Calculated properties

ScLaSi2 (Amm2); LDA; volume 21 Å³ per atom